Relaxed structures from a DFT study of these cases:
- a Si vacancy with N in place of C beside it near the interface of SiO2 on the polar faces of 4H-SiC
- a Si vacancy near the interface of SiO2 on the polar faces of 4H-SiC

They can include metastable forms and reference structures, such as a clean host or a free molecule. Learned potentials proposed many of the starting structures, and made any amorphous part.

A periodic cell (C90H8NO63Si119, net moment 1 μB), relaxed in r2SCAN:
281
Lattice="11.0972 0 0 -0.4268 11.089 0 -0.8096 0.6209 25.9901" pbc="T T T"
C 4.054 4.618 0.513
C 3.168 7.606 0.638
C 7.959 1.021 0.741
C 4.926 1.619 0.657
C 0.969 5.282 0.736
C 6.154 6.843 0.708
C 8.272 9.009 0.703
C 10.847 0.091 0.767
C 1.882 2.36 0.765
C 10.011 3.031 0.79
C 7.028 3.87 0.783
C 9.18 6.047 0.819
C 0.18 8.268 0.81
C 5.302 9.796 0.786
C 2.315 10.538 0.763
Si 3.62 2.88 1.242
Si 2.75 5.835 1.181
Si 5.733 5.11 1.301
Si 4.875 8.066 1.34
Si 7.031 10.301 1.277
Si 1.456 0.638 1.385
Si 6.593 2.155 1.353
Si 0.602 3.558 1.389
Si 8.734 4.297 1.394
Si -0.23 6.565 1.443
Si 7.85 7.302 1.357
Si 1.892 8.797 1.351
Si 9.979 9.478 1.382
Si 4.031 11.022 1.366
Si 9.63 1.344 1.5
C 2.746 5.821 3.137
C 6.591 2.127 3.24
C 3.614 2.875 3.169
C 5.722 5.09 3.203
C 7.87 7.296 3.241
C 4.874 8.05 3.225
C 1.9 8.781 3.241
C 7.031 10.288 3.198
C 4.031 11.011 3.245
C 1.464 0.641 3.266
C 9.599 1.363 3.336
C 0.615 3.585 3.268
C 8.731 4.333 3.268
C -0.228 6.549 3.298
C 9.995 9.496 3.267
Si 5.305 3.363 3.848
Si 2.336 4.103 3.829
Si 4.444 6.321 3.836
Si 6.587 8.548 3.846
Si 6.167 0.404 3.865
Si 3.18 1.152 3.861
Si 0.207 1.87 3.926
Si 8.295 2.609 3.895
Si 10.441 4.82 3.898
Si 7.432 5.571 3.862
Si 1.49 7.048 3.863
Si 9.573 7.779 3.9
Si 3.602 9.283 3.874
Si 0.615 9.998 3.892
Si 8.723 10.726 3.907
C 5.307 3.355 5.748
C 2.339 4.1 5.739
C 4.448 6.326 5.745
C 6.583 8.542 5.747
C 6.166 0.39 5.758
C 3.179 1.142 5.763
C 0.199 1.867 5.801
C 8.294 2.606 5.776
C 10.438 4.823 5.777
C 7.434 5.57 5.755
C 1.484 7.046 5.761
C 9.57 7.778 5.787
C 3.601 9.278 5.77
C 0.618 9.995 5.792
C 8.722 10.727 5.79
Si 1.478 0.636 6.413
Si 9.576 1.369 6.395
Si 6.581 2.11 6.38
Si 3.606 2.862 6.386
Si 0.636 3.6 6.386
Si 8.723 4.337 6.38
Si 5.72 5.087 6.372
Si 2.755 5.819 6.396
Si -0.228 6.552 6.388
Si 7.847 7.299 6.384
Si 4.88 8.053 6.392
Si 1.907 8.763 6.412
Si 10.004 9.5 6.418
Si 7.012 10.252 6.407
Si 4.033 10.999 6.398
C 1.477 0.631 8.304
C 9.577 1.365 8.268
C 6.577 2.099 8.26
C 3.602 2.849 8.28
C 0.639 3.597 8.262
C 8.726 4.337 8.256
C 5.711 5.088 8.254
C 2.752 5.816 8.293
C -0.232 6.556 8.267
C 7.828 7.304 8.269
C 4.886 8.074 8.296
C 1.917 8.754 8.312
C 10.006 9.498 8.307
C 7.015 10.257 8.3
C 4.033 10.996 8.296
Si 6.988 3.831 8.83
Si 7.875 0.897 8.928
Si 4.878 1.63 8.944
Si 1.902 2.366 8.93
Si 10.034 3.082 8.859
Si 4.015 4.565 8.914
Si 1.035 5.317 8.916
Si 9.134 6.097 8.853
Si 6.112 6.819 8.93
Si 0.206 8.267 8.93
Si 8.283 9.014 8.924
Si 2.338 10.485 8.927
Si -0.667 11.232 8.921
Si 3.223 7.53 8.959
Si 5.317 9.796 8.963
C 10.041 3.072 10.719
C 6.991 3.805 10.67
C 9.087 6.125 10.707
N 5.375 10.006 10.727
C 7.891 0.904 10.841
C 1.894 2.363 10.837
C 4.005 4.538 10.808
C 1.002 5.305 10.818
C 5.984 6.809 10.844
C 0.239 8.258 10.826
C 8.254 9.018 10.821
C 2.376 10.472 10.815
C -0.664 11.233 10.813
C 4.876 1.636 10.874
C 3.336 7.465 10.883
Si 8.717 4.335 11.111
Si 1.486 0.623 11.418
Si 5.75 5.009 11.353
Si 2.724 5.769 11.437
Si -0.298 6.54 11.417
Si 7.75 7.297 11.44
Si 10.016 9.502 11.416
Si 6.982 10.27 11.425
Si 4.074 10.97 11.447
Si 9.591 1.402 11.461
Si 6.607 2.142 11.453
Si 3.585 2.858 11.501
Si 0.589 3.585 11.465
Si 2.002 8.739 11.462
C 4.699 7.235 11.623
C 8.734 4.323 12.834
C 5.826 5.027 13.201
C 1.482 0.639 13.274
C 2.74 5.829 13.319
C -0.329 6.526 13.32
C 7.784 7.271 13.35
C 1.966 8.76 13.34
C 10.023 9.524 13.286
C 6.98 10.255 13.324
C 9.58 1.428 13.435
C 6.616 2.176 13.388
C 0.557 3.603 13.421
C 4.06 10.957 13.372
C 3.573 2.896 13.467
Si 4.564 6.357 13.548
Si 7.604 5.405 13.8
Si 8.35 2.862 13.891
Si 10.181 4.773 13.87
Si 1.412 7.043 13.898
Si 9.537 7.803 13.882
Si 0.646 10.01 13.912
Si 8.724 10.754 13.926
Si 6.178 0.444 13.961
Si 3.168 1.119 13.955
Si 0.225 1.848 13.998
Si 5.332 3.419 13.953
Si 2.239 4.185 14.052
Si 6.538 8.568 14.108
Si 3.657 9.24 14.143
C 8.695 4.381 15.159
O 4.824 6.32 15.278
H 1.252 7.11 15.341
O 9.507 7.947 15.514
O 6.062 0.441 15.574
O 2.973 0.985 15.586
O 5.486 3.73 15.564
O 0.67 10.191 15.559
O 8.735 10.535 15.562
O 0.443 1.645 15.659
O 1.962 4.512 15.661
O 6.982 8.617 15.707
O 3.326 9.075 15.746
Si 1.541 0.532 16.23
H 8.664 4.42 16.243
Si 8.5 9.042 16.18
Si 5.189 5.127 16.35
Si 6.222 0.757 17.135
H 10.399 1.758 17.103
Si 2.394 5.228 17.061
O 2.398 6.846 17.067
Si 3.08 8.311 17.173
O 7.432 1.81 17.316
O 3.917 4.781 17.296
O 6.284 5.471 17.5
O 4.86 1.424 17.72
O 8.804 9.021 17.741
O 1.65 0.442 17.834
O 4.551 8.192 17.826
O 6.11 10.422 17.849
O 9.997 1.534 17.955
O 2.113 9.152 18.156
O 1.542 4.673 18.317
Si 8.595 2.182 18.378
O 8.734 3.807 18.479
Si 5.597 9.105 18.647
O 8.983 6.527 18.681
Si 8.42 8.027 18.956
Si 1.489 10.394 18.985
Si 4.579 2.276 19.075
Si 5.882 5.126 19.08
O 6.806 8.12 19.067
O 3.024 2.692 19.222
O 5.532 3.55 19.186
Si 8.698 5.114 19.442
Si 1.909 3.779 19.63
H 4.814 5.973 19.6
O 0.084 10.08 19.706
O 8.155 1.503 19.784
O 7.198 5.291 20.019
O 4.862 9.651 19.965
O 0.544 3.073 20.153
O 2.523 10.79 20.187
O 4.999 1.278 20.274
O 9.082 8.599 20.3
O 9.764 4.892 20.632
Si 4.086 10.876 20.658
O 2.457 4.704 20.874
Si -0.999 9.724 20.852
Si 8.677 1.208 21.282
Si -0.507 3.646 21.264
O 9.232 11.007 21.322
O 9.566 2.497 21.716
O 1.054 6.74 21.755
O -0.238 9.056 22.118
O 7.368 0.998 22.235
Si 1.662 5.289 22.169
O 4.536 10.758 22.208
O 0.417 4.259 22.468
Si 0.186 7.654 22.776
Si 5.646 11.566 23.084
O 9.966 6.793 23.212
O 2.533 5.54 23.51
O 5.247 1.592 23.879
O 8.84 4.446 24.106
O 1.13 7.91 24.072
O 4.059 3.69 24.224
O 9.771 2.016 24.319
O 5.081 5.968 24.325
O 3.932 8.158 24.278
O 6.672 8.231 24.287
O 2.394 10.096 24.342
O 8.711 10.357 24.339
O 6.168 10.641 24.288
O 0.001 11.218 24.34
O 2.626 1.556 24.371
Si 9.593 5.866 24.478
Si 3.667 5.173 24.614
Si 4.066 2.199 24.767
Si 5.32 7.493 24.83
Si 2.44 8.542 24.78
Si 7.314 9.657 24.838
Si 1.501 11.296 24.911
Si 9.633 11.608 24.892
Si 8.805 3.105 25.051
O 7.458 2.116 25.333
O -0.092 5.65 25.294
O 8.547 6.748 25.36
H 0.991 2.991 25.66
H 6.25 4.479 25.678
H -0.649 8.841 25.705
H 4.463 10.427 25.683

A periodic cell (C90H8NO63Si119, charge -2, net moment 1 μB), relaxed in r2SCAN:
281
Lattice="11.0972 0 0 -0.4268 11.089 0 -0.8096 0.6209 25.9901" pbc="T T T"
C 4.059 4.635 0.498
C 4.932 1.633 0.638
C 3.168 7.626 0.621
C 7.959 1.042 0.728
C 1.884 2.382 0.749
C 0.971 5.301 0.721
C 6.156 6.863 0.692
C 8.273 9.028 0.692
C 10.849 0.112 0.754
C 10.012 3.052 0.775
C 7.031 3.89 0.769
C 9.181 6.067 0.806
C 0.181 8.289 0.793
C 5.303 9.816 0.773
C 2.316 10.561 0.75
Si 3.624 2.897 1.232
Si 2.753 5.853 1.172
Si 6.596 2.175 1.346
Si 5.737 5.13 1.294
Si 7.852 7.322 1.35
Si 4.876 8.086 1.331
Si 1.893 8.819 1.342
Si 7.031 10.322 1.27
Si 1.458 0.662 1.377
Si 0.604 3.579 1.381
Si 8.736 4.318 1.388
Si -0.227 6.585 1.431
Si 9.981 9.499 1.374
Si 4.033 11.042 1.36
Si 9.631 1.365 1.491
C 2.751 5.843 3.118
C 1.468 0.669 3.25
C 6.594 2.151 3.226
C 3.62 2.897 3.152
C 5.727 5.112 3.187
C 7.875 7.32 3.225
C 4.878 8.073 3.207
C 1.905 8.806 3.223
C 9.998 9.522 3.248
C 7.033 10.313 3.183
C 4.035 11.036 3.232
C 9.601 1.388 3.321
C 0.617 3.609 3.252
C 8.736 4.356 3.254
C -0.222 6.572 3.278
Si 5.309 3.386 3.843
Si 2.34 4.124 3.821
Si 4.449 6.345 3.83
Si 6.59 8.572 3.84
Si 6.17 0.429 3.864
Si 3.185 1.177 3.859
Si 0.21 1.896 3.921
Si 8.298 2.633 3.892
Si 10.445 4.845 3.894
Si 7.438 5.595 3.856
Si 1.496 7.072 3.854
Si 9.583 7.805 3.889
Si 3.607 9.306 3.869
Si 0.617 10.027 3.88
Si 8.725 10.751 3.9
C 6.17 0.418 5.748
C 5.312 3.378 5.732
C 2.344 4.123 5.72
C 7.442 5.596 5.736
C 4.457 6.35 5.724
C 1.495 7.073 5.738
C 6.591 8.568 5.729
C 3.185 1.171 5.753
C 0.201 1.898 5.787
C 8.297 2.633 5.765
C 10.444 4.851 5.764
C 9.588 7.808 5.76
C 3.61 9.304 5.753
C 0.619 10.031 5.762
C 8.723 10.756 5.774
Si 1.482 0.667 6.409
Si 9.579 1.397 6.394
Si 6.585 2.138 6.386
Si 3.612 2.892 6.392
Si 0.642 3.63 6.389
Si 8.727 4.365 6.382
Si 5.727 5.11 6.364
Si 2.766 5.842 6.389
Si -0.212 6.58 6.383
Si 7.868 7.33 6.366
Si 4.888 8.076 6.399
Si 1.907 8.8 6.396
Si 10.011 9.531 6.407
Si 7.014 10.278 6.407
Si 4.038 11.024 6.402
C 8.73 4.364 8.249
C 5.722 5.108 8.225
C -0.207 6.585 8.248
C 7.866 7.338 8.222
C 1.481 0.671 8.288
C 9.579 1.396 8.256
C 6.583 2.13 8.259
C 3.614 2.885 8.28
C 0.646 3.632 8.256
C 2.766 5.835 8.258
C 4.891 8.084 8.293
C 1.907 8.804 8.259
C 10.01 9.536 8.281
C 7.014 10.283 8.287
C 4.038 11.021 8.286
Si 9.162 6.126 8.843
Si 7.876 0.92 8.93
Si 1.91 2.402 8.931
Si 10.04 3.113 8.86
Si 6.987 3.867 8.851
Si 4.033 4.616 8.924
Si 1.066 5.354 8.93
Si 6.162 6.829 8.898
Si 0.21 8.305 8.92
Si 8.289 9.044 8.91
Si 2.336 10.513 8.918
Si -0.662 11.266 8.914
Si 4.882 1.654 8.952
Si 3.18 7.561 8.963
Si 5.314 9.805 8.973
C 10.047 3.098 10.714
C 6.983 3.838 10.696
C 9.168 6.133 10.687
C 6.293 6.693 10.712
C 3.052 7.517 10.745
N 5.375 10.041 10.717
C 7.894 0.925 10.833
C 1.906 2.403 10.829
C 4.032 4.605 10.822
C 1.046 5.322 10.828
C 0.173 8.315 10.8
C 8.255 9.057 10.798
C 2.357 10.512 10.796
C -0.661 11.275 10.798
C 4.874 1.66 10.87
Si 8.726 4.367 11.11
Si 1.491 0.662 11.409
Si 5.753 5.1 11.414
Si 2.784 5.887 11.448
Si -0.244 6.566 11.402
Si 7.855 7.314 11.425
Si 1.942 8.764 11.419
Si 9.993 9.544 11.399
Si 6.973 10.284 11.434
Si 9.594 1.431 11.455
Si 6.609 2.161 11.452
Si 3.601 2.909 11.499
Si 0.602 3.622 11.46
Si 4.061 10.976 11.457
C 8.74 4.346 12.834
C 1.482 0.671 13.266
C 5.813 5.085 13.3
C -0.278 6.537 13.306
C 7.899 7.28 13.323
C 1.889 8.794 13.304
C 10.009 9.563 13.262
C 7.006 10.278 13.327
C 9.593 1.458 13.428
C 6.624 2.176 13.38
C 0.571 3.625 13.417
C 2.79 5.862 13.361
C 4.036 10.97 13.376
C 3.584 2.918 13.46
C 4.931 8.069 13.714
Si 7.631 5.448 13.808
Si 3.179 1.134 13.94
Si 8.358 2.882 13.88
Si 10.201 4.799 13.853
Si 1.439 7.072 13.896
Si 9.6 7.817 13.855
Si 0.624 10.029 13.878
Si 8.722 10.782 13.915
Si 6.166 0.424 13.955
Si 0.235 1.874 13.992
Si 5.35 3.409 13.961
Si 2.261 4.208 14.034
Si 4.561 6.351 13.958
Si 6.613 8.52 14.026
Si 3.589 9.183 14.069
C 8.726 4.402 15.154
H 1.271 7.123 15.347
O 9.611 7.98 15.493
O 0.635 10.216 15.531
O 6.049 0.459 15.582
O 2.973 1.008 15.58
O 5.513 3.528 15.613
O 4.707 6.021 15.601
O 8.771 10.563 15.56
O 0.447 1.664 15.664
O 2.01 4.459 15.671
O 7.074 8.599 15.659
O 3.171 9.044 15.719
Si 8.561 9.048 16.136
Si 1.546 0.53 16.203
H 8.71 4.438 16.241
Si 5.162 4.806 16.537
Si 6.207 0.786 17.132
H 10.399 1.725 17.058
Si 2.418 5.105 17.101
O 2.465 6.719 17.14
Si 3.039 8.248 17.116
O 7.441 1.815 17.323
O 3.869 4.473 17.469
O 6.266 5.187 17.665
O 8.844 9.007 17.716
O 4.883 1.509 17.755
O 4.524 8.209 17.766
O 1.255 11.474 17.814
O 10.022 1.55 17.936
O 6.059 10.457 17.884
O 2.046 9.03 18.152
O 1.494 4.561 18.331
Si 8.614 2.169 18.369
O 8.738 3.788 18.536
Si 5.574 9.085 18.598
O 8.956 6.507 18.703
Si 8.41 8.026 18.914
Si 1.474 10.311 18.944
O 6.797 8.098 18.985
Si 4.543 2.221 19.171
O 2.972 2.571 19.338
Si 5.868 5.029 19.258
O 5.453 3.491 19.52
Si 8.695 5.103 19.48
Si 1.868 3.697 19.655
H 4.837 5.961 19.705
O 0.052 10.068 19.674
O 8.175 1.463 19.767
O 4.869 9.532 19.979
O 7.22 5.25 20.132
O 0.505 3.008 20.209
O 2.508 10.655 20.177
O 4.977 1.14 20.288
O 9.032 8.612 20.282
O 9.787 4.899 20.656
Si 4.065 10.742 20.658
Si 10.077 9.715 20.822
O 2.418 4.654 20.883
Si 8.659 1.186 21.274
Si -0.537 3.626 21.296
O 9.242 11.005 21.337
O 9.499 2.502 21.736
O 1.049 6.713 21.755
O -0.244 9.039 22.08
O 7.336 0.95 22.201
Si 1.642 5.257 22.174
O 4.522 10.652 22.218
O 0.392 4.238 22.503
Si 0.187 7.65 22.755
Si 5.614 11.523 23.055
O 9.96 6.805 23.2
O 2.526 5.515 23.508
O 5.207 1.567 23.822
O 1.137 7.926 24.045
O 8.834 4.462 24.092
O 4.105 3.703 24.217
O 9.766 2.034 24.313
O 5.075 5.994 24.302
O 3.931 8.183 24.263
O 6.67 8.252 24.272
O 2.385 10.12 24.329
O 8.707 10.378 24.328
O 6.163 10.66 24.295
O -0.002 11.24 24.326
O 2.616 1.587 24.361
Si 9.589 5.88 24.468
Si 3.674 5.179 24.607
Si 4.071 2.207 24.748
Si 5.317 7.516 24.819
Si 2.438 8.565 24.767
Si 7.312 9.676 24.833
Si 1.497 11.322 24.903
Si 9.631 11.628 24.885
Si 8.798 3.125 25.042
O 7.442 2.146 25.315
O -0.093 5.671 25.277
O 8.542 6.763 25.345
H 0.992 3.015 25.645
H 6.253 4.499 25.665
H -0.647 8.864 25.688
H 4.461 10.449 25.671

A periodic cell (C90H8NO63Si119, charge -1), relaxed in r2SCAN:
281
Lattice="11.0972 0 0 -0.4268 11.089 0 -0.8096 0.6209 25.9901" pbc="T T T"
C 4.059 4.635 0.497
C 4.93 1.634 0.637
C 3.168 7.626 0.62
C 7.958 1.042 0.727
C 1.883 2.382 0.749
C 0.969 5.301 0.719
C 6.155 6.863 0.692
C 8.273 9.028 0.693
C 2.315 10.56 0.749
C 10.848 0.112 0.754
C 10.011 3.051 0.775
C 7.03 3.89 0.769
C 9.18 6.067 0.806
C 0.181 8.289 0.793
C 5.302 9.816 0.773
Si 3.623 2.897 1.227
Si 2.752 5.853 1.166
Si 6.594 2.175 1.341
Si 5.735 5.13 1.289
Si 7.851 7.322 1.346
Si 4.875 8.086 1.326
Si 1.893 8.819 1.337
Si 7.031 10.322 1.265
Si 1.457 0.662 1.372
Si 0.603 3.579 1.376
Si 8.735 4.318 1.384
Si -0.228 6.585 1.427
Si 9.98 9.499 1.37
Si 4.032 11.043 1.355
Si 9.63 1.365 1.488
C 2.75 5.843 3.117
C 1.467 0.669 3.25
C 6.593 2.151 3.226
C 3.618 2.897 3.151
C 5.726 5.112 3.187
C 7.873 7.32 3.226
C 4.877 8.073 3.207
C 1.903 8.806 3.223
C 9.997 9.521 3.248
C 7.032 10.313 3.183
C 4.034 11.036 3.232
C 9.6 1.388 3.321
C 0.616 3.609 3.251
C 8.734 4.356 3.253
C -0.224 6.572 3.278
Si 5.307 3.386 3.837
Si 2.339 4.124 3.814
Si 4.448 6.345 3.822
Si 1.494 7.072 3.846
Si 6.589 8.572 3.834
Si 6.169 0.429 3.858
Si 3.183 1.177 3.853
Si 0.209 1.895 3.916
Si 8.297 2.633 3.887
Si 10.443 4.844 3.888
Si 7.437 5.594 3.85
Si 9.581 7.804 3.883
Si 3.606 9.307 3.862
Si 0.616 10.027 3.874
Si 8.724 10.751 3.895
C 6.17 0.418 5.748
C 5.311 3.379 5.732
C 2.342 4.122 5.719
C 7.44 5.597 5.737
C 4.455 6.351 5.724
C 1.492 7.072 5.737
C 6.589 8.569 5.73
C 3.184 1.171 5.752
C 0.2 1.897 5.787
C 8.296 2.633 5.764
C 10.442 4.85 5.763
C 9.585 7.808 5.761
C 3.608 9.306 5.753
C 0.618 10.031 5.763
C 8.722 10.756 5.774
Si 1.481 0.668 6.403
Si 9.578 1.397 6.388
Si 6.585 2.139 6.38
Si 3.611 2.892 6.385
Si 0.64 3.629 6.381
Si 8.726 4.364 6.375
Si 5.726 5.11 6.356
Si 2.763 5.84 6.375
Si -0.217 6.579 6.374
Si 7.864 7.33 6.36
Si 4.887 8.078 6.384
Si 1.906 8.8 6.383
Si 10.009 9.532 6.401
Si 7.013 10.28 6.401
Si 4.038 11.026 6.394
C 8.728 4.365 8.248
C 5.718 5.108 8.226
C -0.213 6.585 8.246
C 7.86 7.339 8.225
C 1.481 0.669 8.288
C 9.579 1.397 8.256
C 6.582 2.131 8.259
C 3.612 2.884 8.279
C 0.644 3.63 8.254
C 2.761 5.832 8.255
C 4.891 8.089 8.295
C 1.906 8.802 8.259
C 10.009 9.536 8.281
C 7.014 10.285 8.288
C 4.038 11.023 8.286
Si 6.987 3.866 8.845
Si 9.155 6.125 8.836
Si 7.877 0.924 8.927
Si 4.883 1.656 8.948
Si 1.91 2.401 8.927
Si 10.039 3.114 8.856
Si 4.032 4.609 8.917
Si 1.057 5.351 8.916
Si 6.157 6.825 8.893
Si 3.183 7.556 8.916
Si 0.205 8.304 8.908
Si 8.29 9.047 8.907
Si 2.338 10.517 8.913
Si -0.662 11.268 8.911
Si 5.318 9.816 8.97
C 10.049 3.104 10.713
C 6.982 3.844 10.694
C 9.152 6.138 10.684
C 6.263 6.699 10.723
C 3.03 7.495 10.731
N 5.375 10.037 10.721
C 7.895 0.932 10.833
C 1.906 2.405 10.829
C 4.031 4.597 10.822
C 1.041 5.335 10.821
C 0.191 8.306 10.794
C 8.263 9.06 10.798
C 2.365 10.516 10.797
C -0.658 11.276 10.797
C 4.877 1.662 10.871
Si 8.725 4.367 11.112
Si 1.491 0.666 11.411
Si 5.747 5.094 11.425
Si -0.252 6.571 11.409
Si 7.842 7.327 11.436
Si 1.938 8.796 11.439
Si 10 9.551 11.402
Si 6.977 10.291 11.436
Si 9.595 1.435 11.458
Si 6.608 2.164 11.458
Si 3.6 2.9 11.506
Si 0.604 3.62 11.464
Si 2.785 5.849 11.471
Si 4.069 10.984 11.461
C 8.741 4.348 12.835
C 1.485 0.672 13.266
C 5.814 5.083 13.303
C -0.278 6.539 13.308
C 7.899 7.281 13.325
C 1.895 8.796 13.309
C 10.015 9.562 13.263
C 7.009 10.28 13.328
C 9.595 1.459 13.43
C 6.626 2.177 13.384
C 0.573 3.627 13.416
C 2.794 5.861 13.367
C 4.04 10.971 13.379
C 3.586 2.917 13.465
C 4.934 8.066 13.714
Si 7.634 5.446 13.814
Si 3.18 1.134 13.948
Si 8.36 2.883 13.885
Si 10.201 4.798 13.858
Si 1.438 7.072 13.902
Si 9.601 7.82 13.861
Si 0.624 10.036 13.886
Si 8.726 10.784 13.921
Si 6.17 0.427 13.965
Si 0.238 1.874 13.997
Si 5.352 3.407 13.972
Si 2.26 4.203 14.046
Si 4.567 6.339 13.97
Si 6.627 8.526 14.03
Si 3.589 9.195 14.08
C 8.727 4.405 15.158
H 1.274 7.128 15.351
O 9.606 7.979 15.495
O 0.641 10.217 15.534
O 6.05 0.457 15.587
O 2.976 1.005 15.584
O 5.515 3.538 15.617
O 4.722 6.034 15.604
O 8.773 10.559 15.561
O 0.453 1.666 15.663
O 2.006 4.466 15.672
O 7.071 8.599 15.657
O 3.188 9.033 15.716
Si 8.559 9.047 16.147
Si 1.549 0.533 16.215
H 8.711 4.44 16.244
Si 5.166 4.814 16.55
Si 6.212 0.781 17.142
H 10.4 1.738 17.072
Si 2.413 5.107 17.111
O 2.462 6.722 17.132
Si 3.045 8.248 17.128
O 7.447 1.81 17.319
O 3.866 4.48 17.464
O 6.268 5.196 17.672
O 8.84 9.002 17.721
O 4.886 1.503 17.758
O 4.53 8.205 17.768
O 1.255 11.478 17.82
O 10.021 1.543 17.943
O 6.065 10.447 17.881
O 2.048 9.04 18.144
O 1.491 4.56 18.335
Si 8.614 2.167 18.376
O 8.739 3.788 18.53
Si 5.578 9.081 18.607
O 8.958 6.503 18.701
Si 8.411 8.019 18.924
O 6.798 8.091 18.99
Si 1.473 10.313 18.953
Si 4.546 2.218 19.175
O 2.976 2.574 19.331
Si 5.876 5.028 19.27
O 5.461 3.488 19.511
Si 8.703 5.099 19.482
Si 1.87 3.693 19.662
H 4.841 5.956 19.717
O 0.05 10.063 19.672
O 8.169 1.462 19.77
O 4.866 9.533 19.98
O 7.229 5.245 20.138
O 0.509 2.999 20.213
O 2.507 10.654 20.181
O 4.976 1.139 20.293
O 9.035 8.607 20.287
O 9.798 4.894 20.651
Si 4.064 10.741 20.666
Si 10.078 9.714 20.827
O 2.42 4.654 20.884
Si 8.658 1.185 21.277
Si -0.533 3.621 21.299
O 9.24 11.004 21.336
O 9.498 2.5 21.736
O 1.049 6.712 21.754
O -0.24 9.04 22.082
O 7.336 0.947 22.205
Si 1.642 5.257 22.175
O 4.523 10.648 22.223
O 0.395 4.236 22.505
Si 0.188 7.65 22.755
Si 5.615 11.522 23.059
O 9.96 6.805 23.199
O 2.526 5.518 23.508
O 5.206 1.565 23.823
O 1.136 7.925 24.047
O 8.83 4.463 24.093
O 4.106 3.703 24.217
O 9.764 2.034 24.313
O 5.078 5.992 24.304
O 3.932 8.183 24.263
O 6.672 8.251 24.271
O 2.386 10.12 24.328
O 8.708 10.376 24.328
O 6.162 10.661 24.301
O -0.003 11.239 24.326
O 2.613 1.589 24.361
Si 9.588 5.881 24.465
Si 3.675 5.179 24.603
Si 4.069 2.207 24.745
Si 5.317 7.515 24.815
Si 2.438 8.564 24.763
Si 7.313 9.674 24.831
Si 1.496 11.322 24.899
Si 9.63 11.627 24.882
Si 8.796 3.125 25.039
O 7.441 2.145 25.316
O -0.095 5.668 25.278
O 8.543 6.766 25.346
H 0.991 3.015 25.644
H 6.252 4.499 25.665
H -0.648 8.864 25.688
H 4.46 10.449 25.67
